DFT results

r2SCAN+rVV10 with HSE06 band edges gives nitrogen substituting for sulfur in I-Cu2WS4 (I-42m, no. 121) a (0/-) thermodynamic transition level above the valence band edge of 0.98 eV and a (0/-) thermodynamic transition level below the conduction band edge of 1.35 eV. DFT (r2SCAN) predicts that the complex formed by aluminum substituting for zinc and a zinc monovacancy in wurtzite ZnO (P63mc, no. 186) has a (+/0) thermodynamic transition level above the valence band edge of -0.12 eV and a (0/-) thermodynamic transition level above the valence band edge of 0.20 eV.